First-principles data

crystal	system	theory	remark	effective coordination number of Se	mean bond length of Se [Å]
tetragonal (P42/nmc) Hf0.5Zr0.5O2 with Se on 6.25% of the anion sites	fully relaxed Hf16Zr16O60Se4 supercell, one special quasi-random structure	r²SCAN+rVV10	the tetragonal cell is distorted, and is tetragonal only on average	3.9	2.657